Calculated properties

| Crystal | Space group | System | Functional | Result | expt. |
|---|---|---|---|---|---|
| 1T-HfS2 | - | +1% isotropic strain within the (0001) plane | PET-OMat-S+D3(BJ) (machine-learned potential) | min. optical phonon freq. at Γ (imag. as negative) 141.8 1/cm | - |
| Al4PBi2Sb | Pmm2 | - | PET-OMat-S (machine-learned potential) | min. optical phonon freq. at Γ (imag. as negative) 40.45 1/cm | - |
| InF3 | Pm-3m | cell parameters taken from ScF3 | CHGNet 0.3.0+D3(BJ) (machine-learned potential) | min. optical phonon freq. at Γ (imag. as negative) -117.2 1/cm | - |
| NbZrTi2O8 | I-4m2 | - | SevenNet-0 (machine-learned potential) | min. optical phonon freq. at Γ (imag. as negative) 71.69 1/cm | - |
| RuNi | P4/mmm | strained +4.5% in shear between [001] and [100] | PET-OMAD-S (machine-learned potential) | min. optical phonon freq. at Γ (imag. as negative) 178.5 1/cm | - |
| wurtzite CdSe | P63mc | +2% [0001] uniaxial strain, lateral dimensions fixed | PET-OMat-S (machine-learned potential) | min. optical phonon freq. at Γ (imag. as negative) 38.65 1/cm | - |
| willemite-II Si3N4 | - | -1.5% isotropic strain within the (111) plane | GGA-PBE | min. optical phonon freq. at Γ (imag. as negative) 272.6 1/cm; average electronic part of the relative permittivity 4.670 | unstrained Si3N4 (amorphous): electronic permittivity 3.8 |
| LiSbSe2 | R-3m | - | PET-MAD-S 1.6 (machine-learned potential) | min. optical phonon freq. at Γ (imag. as negative) -26.61 1/cm | - |